Within DFT-LDA, CrMn2C (Cmcm) is found to have a density of states within about 0.4 eV of the Fermi energy of 0.983 states/eV per atom.
Within MS-B86bl, Ba4Sb3 (I-43d) is found to have a density of states within about 0.4 eV of the Fermi energy of 0.982 states/eV per atom.